We ran r2SCAN meta-GGA on Ta3In (space group P4/mmm, tetragonal) ((100) biaxial strain, ε_∥ = +2.4%, ε_⊥ = 0) and found that its density of states within about 0.2 eV of the Fermi energy is 0.549 states/eV per atom, its mean Fermi velocity ⟨v_F⟩ is 3.848 10⁵ m/s, its ΔE vs. the undeformed cell is 22.80 meV/atom and its direction-averaged in-plane stress σ_ip (positive for tension) is 7.706 GPa.
We ran MS-PBEl on RhTaO4 (space group Cmmm, orthorhombic) and found that its density of states within about 0.2 eV of the Fermi energy is 0.071 states/eV per atom.
We ran MS2 on Sc4PdAg3 (space group P4/mmm) and found that its density of states within about 0.2 eV of the Fermi energy is 0.729 states/eV per atom.
When Y2Sc2Si2N (space group I4/mmm, tetragonal) is calculated with BEEF-vdW, the density of states within about 0.2 eV of the Fermi energy is 0.823 states/eV per atom.
We ran PBEsol+SOC on MnTe2 (manganese ditelluride) (space group P-3m1, trigonal) and found that its density of states within about 0.2 eV of the Fermi energy is 0.526 states/eV per atom, its highest spin magnetic moment among all atomic sites is 3.311 μB and its largest orbital moment magnitude on any atom is 0.075 μB. Experimentally, MnTe2 (cubic, Pa-3) has an ordered moment of 5 μB (for Mn, 4.2 K).
When CdZnGe (space group Cmcm, orthorhombic) is calculated with DFT (PBEsol) (remark: doubtful: the cell's symmetry or starting geometry may have kept it from a lower structure), the density of states within about 0.2 eV of the Fermi energy is 0.345 states/eV per atom.
We ran DFT (PBEsol) on AgSc2In (space group P4/mmm, tetragonal) (at the lattice parameters of MgSc2In) and found that its density of states within about 0.2 eV of the Fermi energy is 1.169 states/eV per atom and its mean Fermi velocity ⟨v_F⟩ is 2.964 10⁵ m/s.
When B1 indium monophosphide ((110)-plane biaxial strain: +0.5%) is calculated with DFT-LDA, the density of states within about 0.2 eV of the Fermi energy is 0.519 states/eV per atom, the mean Fermi velocity ⟨v_F⟩ is 7.816 10⁵ m/s, the ΔE vs. the undeformed cell is 0.452 meV/atom and the direction-averaged in-plane stress σ_ip (positive for tension) is 0.815 GPa.
When LaAgTe (space group P4/nmm, tetragonal) is calculated with HSE06 hybrid DFT, the density of states within about 0.2 eV of the Fermi energy is 0.219 states/eV per atom.
When Au3Al (space group P-6m2, hexagonal) is calculated with SCAN, the density of states within about 0.2 eV of the Fermi energy is 0.278 states/eV per atom and the mean Fermi velocity ⟨v_F⟩ is 7.736 10⁵ m/s.
We ran DFT-LDA on YTaC2 (space group R-3m) and found that its density of states within about 0.2 eV of the Fermi energy is 0.171 states/eV per atom and its mean Fermi velocity ⟨v_F⟩ is 5.094 10⁵ m/s.
We ran DFT (PBEsol) on CoInSi (space group P21/m) (+2% biaxial strain in the (010) plane) and found that its density of states within about 0.2 eV of the Fermi energy is 0.540 states/eV per atom, its ΔE vs. the undeformed cell is 8.051 meV/atom and its direction-averaged in-plane stress σ_ip (positive for tension) is 4.041 GPa.
We ran HISS+SOC on TaIrGe (space group P-6m2, hexagonal) (at the lattice parameters of HfIrGe) and found that its density of states within about 0.2 eV of the Fermi energy is 0.153 states/eV per atom and its mean Fermi velocity ⟨v_F⟩ is 4.466 10⁵ m/s.
We ran HSE06 hybrid DFT on SrCuZnGa (space group R3m, rhombohedral) and found that its density of states within about 0.2 eV of the Fermi energy is 0.511 states/eV per atom and its mean Fermi velocity ⟨v_F⟩ is 5.482 10⁵ m/s.
We ran TM on Pt4AgTiCu4 (space group Pmmm) and found that its density of states within about 0.2 eV of the Fermi energy is 0.507 states/eV per atom.
We ran N12 on YRuCu (space group Imma, orthorhombic) ((001)-plane biaxial strain: -1%) and found that its density of states within about 0.2 eV of the Fermi energy is 0.608 states/eV per atom.
We ran DFT-LDA on LaNiSn (space group P63/mmc) and found that its density of states within about 0.2 eV of the Fermi energy is 1.093 states/eV per atom.
When Sc2S (space group P4/nmm, tetragonal) is calculated with HISS, the density of states within about 0.2 eV of the Fermi energy is 0.510 states/eV per atom.
When LaZr2Zn (space group P4/mmm, tetragonal) is calculated with r2SCAN meta-GGA, the density of states within about 0.2 eV of the Fermi energy is 0.658 states/eV per atom, the mean Fermi velocity ⟨v_F⟩ is 3.492 10⁵ m/s, the intraband plasma frequency ω_p (isotropic average) is 3.458 eV, the Drude plasma frequency for light polarized in the basal plane is 3.729 eV, the intraband plasma frequency ω_p (E ∥ c) is 2.840 eV and the product of resistivity and electron mean free path, averaged over directions is 18.12 10⁻¹⁶ Ω m².
We ran r2SCAN meta-GGA on LaPdGaSn (space group R3m, rhombohedral) (at the lattice parameters of LaPdGaAl) and found that its density of states within about 0.2 eV of the Fermi energy is 0.461 states/eV per atom, its mean Fermi velocity ⟨v_F⟩ is 5.598 10⁵ m/s, its intraband plasma frequency ω_p (isotropic average) is 4.430 eV, its Drude plasma frequency for light polarized in the basal plane is 4.802 eV, its intraband plasma frequency ω_p (E ∥ c) is 3.573 eV and its product of resistivity and electron mean free path, averaged over directions is 15.35 10⁻¹⁶ Ω m².
We ran rSCAN on AlB3Sb3As (space group Pm) and found that its density of states within about 0.2 eV of the Fermi energy is 0.048 states/eV per atom.
We ran r²SCAN+SOC on TaZrVN3 (space group P-6, hexagonal) (at the lattice parameters of TaNbVN3) and found that its density of states within about 0.2 eV of the Fermi energy is 0.357 states/eV per atom.
When NbCr7 (space group I4/mmm, tetragonal) is calculated with r2SCAN meta-GGA, the density of states within about 0.2 eV of the Fermi energy is 0.596 states/eV per atom.
When Ca3Ag2Ga (space group P4/mmm, tetragonal) is calculated with r2SCAN meta-GGA, the density of states within about 0.2 eV of the Fermi energy is 0.570 states/eV per atom.
When ordered W0.75Mo0.25 (space group Cmmm, orthorhombic) (at the lattice parameters of W3Cr) is calculated with DFT (PBEsol), the density of states within about 0.2 eV of the Fermi energy is 0.497 states/eV per atom and the mean Fermi velocity ⟨v_F⟩ is 7.798 10⁵ m/s.
We ran MS-PBEl on MAX-phase Ta2GaC ((0001)-plane biaxial strain: -2.4%) and found that its density of states within about 0.2 eV of the Fermi energy is 0.350 states/eV per atom, its ΔE vs. the undeformed cell is 15.58 meV/atom and its direction-averaged in-plane stress σ_ip (positive for tension) is -7.795 GPa.
When Ta2Ru3Al (space group P4/mmm, tetragonal) is calculated with DFT (PBEsol), the density of states within about 0.2 eV of the Fermi energy is 0.783 states/eV per atom, the Voigt–Reuss–Hill shear modulus is 89.49 GPa, the E_VRH is 240.3 GPa, the stiffness matrix element C11 is 325.8 GPa, the stiffness matrix element C12 is 227.8 GPa and the stiffness matrix element C13 is 200.1 GPa.
We ran rev-vdW-DF2 on SrAg2GaAl (space group Imm2, orthorhombic) and found that its density of states within about 0.2 eV of the Fermi energy is 0.481 states/eV per atom.
We ran N12 on CuTi2As3 (space group P-4m2, tetragonal) and found that its density of states within about 0.2 eV of the Fermi energy is 0.550 states/eV per atom.
We ran SCAN on L12 PtNi3 (space group Pm-3m) (-1% biaxial strain in the (110) plane) and found that its density of states within about 0.2 eV of the Fermi energy is 0.756 states/eV per atom, its mean Fermi velocity ⟨v_F⟩ is 3.810 10⁵ m/s, its spin polarisation near the Fermi level is -55.74 % and its highest spin magnetic moment among all atomic sites is 0.961 μB.
We ran DFT-LDA on YPd3Ga4 (space group P4/mmm, tetragonal) and found that its density of states within about 0.2 eV of the Fermi energy is 0.489 states/eV per atom.
When Hf2RuCu (space group Fm-3m) (-1.6% uniaxial strain along [110]) is calculated with optB88-vdW, the density of states within about 0.2 eV of the Fermi energy is 0.753 states/eV per atom and the mean Fermi velocity ⟨v_F⟩ is 3.700 10⁵ m/s.